First-principles data

r2SCAN meta-GGA run on excess nitrogen atom in a-Ta50Si20N30, mean over cells (remark: not checked against measurements; exchange with the host's own atoms wasn't searched, and may be easier; a learned potential made the glass) finished: zero-point correction to the activation energy of permeation from N2 gas = 0.00 eV